Computed values

Compound, Symmetry, Method, Computed in-gap extent of unoccupied surface states below the bulk CBM [eV], Computed energy by which filled surface states extend into the bandgap [eV], Computed combined extension of occupied and unoccupied surface states into the gap [eV]
orthorhombic CaHf₄N₆, Cmcm, a search for surface states (r2SCAN), 0.00, 0.42, 0.42
monoclinic Ba₂Bi₂O₅, P2₁/c, a search for surface states (r2SCAN), 0.00, 0.00, 0.00
antifluorite Mg₂Ge, -, a search for surface states (r2SCAN), 0.00, 0.00, 0.00
monoclinic Mg₂Ge₂As₃P, C2, a search for surface states (r2SCAN), 0.57, 0.00, 0.57